compound; symmetry; system; method; remark; specific surface energy [J/m²]
SrCu2Se2; P-3m1; (11-20) surface, 8.2 Å film; PET-OMat-S+D3(BJ) (machine-learned potential); -; 0.70
NiPS(100) surface; P2₁/c; 11.0 Å thick; DFT-PBEsol; -; 0.39
Cu₂SnP₂(11-20) surface; P-3m1; 3.8 Å thick; DFT-r2SCAN; -; 0.61
ScPdGa; P-62m; (10-10) surface, 18.9 Å film; PET-OMat-S (machine-learned potential); -; 1.49
HfTi₂Al₄(101) surface; I4/mmm; 16.6 Å thick; HISS; doubtful: it includes the strain energy of another functional's geometry; 1.95
Pd2NiAu; P4/mmm; (110) surface, 7.9 Å film; HSE12; doubtful: it includes the strain energy of another functional's geometry; 1.05
ordered Cs₀.₅Rb₀.₅BiS₂(100) surface; C2; 19.6 Å thick; mBEEF; doubtful: it includes the strain energy of another functional's geometry; 0.25
ScHfCo2; P4/mmm; (110) surface, 8.8 Å film; HISS; doubtful: it includes the strain energy of another functional's geometry; 2.06
SnTe₂(0001) surface; P-3m1; 11.3 Å thick; DFT-HSE06; doubtful: it includes the strain energy of another functional's geometry; 0.00
Zr₂Te(100) surface; C2/m; 22.8 Å thick; DFT-HSE06; doubtful: it includes the strain energy of another functional's geometry; 0.86
LaSe2; P21/c; (001) surface, 12.6 Å film; r²SCAN+rVV10+SOC; doubtful: it includes the strain energy of another functional's geometry; 0.90
Ta₈Ag(110) surface; I4/mmm; 13.6 Å thick; DFT-HSE06; doubtful: it includes the strain energy of another functional's geometry; 3.04